r2SCAN predicts that Co₅Fe₄ (No. 139) has a theoretical density of 8.41 g/cc, an energy relative to competing phases of 51 meV atom⁻¹, a crystal binding energy relative to isolated atoms of 4.84 eV atom⁻¹ and a DOS at E_F of 0.60 per eV per atom.